Computed values

When MoGaOBr4 in C2 (on the lattice of MoGaOCl4) is calculated with LDA, the density of states within about 0.2 eV of the Fermi level is 0.223 states/eV per atom, the spin polarisation near the Fermi level is 37.91 % and the largest spin moment on one atom is 0.763 μB.
When germanium diphosphide in Pa-3, #205 is calculated with HSE, the lowest optical phonon at the zone centre (negative if imaginary) is 94.64 cm⁻¹.
When Ga1 O1 Sn2 in R3m, #160 is calculated with HSE (remark: without LO-TO splitting), the highest zone-center phonon frequency is 403 cm-1.
When Ba1 Ca1 Ni1 in P2_1/m, #11 is calculated with SevenNet-0 (machine-learned potential) (remark: doubtful: it relaxed to a cell whose proportions differ from the given one's by over 8%; without LO-TO splitting), the highest zone-center phonon frequency is 179 cm-1.
We ran r²SCAN on Ge1 Pb3 Se4 in R-3m, #166 (remark: doubtful) and found that its hole mass (harmonic mean over directions) is 0.116 m_e.
When Rb4SeTe in P4/mmm is calculated with GGA-PBEsol, the theoretical smallest direct gap is 1.822 eV.
We ran r²SCAN on Cu1 S3 Sc1 Sn1 in P2_1/m, #11 and found that its volume is 20.1 Å³/atom.
When Au10 Nb1 Ta1 in C2/m, #12 is calculated with GGA-PBEsol, the density of states within about 0.4 eV of the Fermi level is 0.711 states/eV per atom, the shear modulus (Hill average) is 34.50 GPa, the Young's modulus (Hill average) is 97.35 GPa, the highest zone-centre vibration of the computed cell is 171.4 cm⁻¹, the energy of mixing from NbAu5 and TaAu5 in the Cmmm structure is -0.808 meV/atom and the Poisson's ratio (Hill average) is 0.411.
When VInSbF6 in P3 is calculated with r2SCAN+rVV10, the lowest optical phonon at the zone centre (negative if imaginary) is 77.35 cm⁻¹.
When Cl4 Cs2 F2 Se1 in I4/mmm, #139 (ε_[110] = +1.5%, uniaxial) is calculated with r²SCAN, the volume is 29.3 Å³/atom.
We ran AM05 on Al1 Ga3 Ge4 Pt4 in P-43m, #215 and found that its volume is 17.5 Å³/atom.
When Ge3 Hf3 N8 in R-3m, #166 (biaxial ε_∥ = +1.5%, (11-20) plane) is calculated with SevenNet-0 (machine-learned potential), the volume is 12.0 Å³/atom.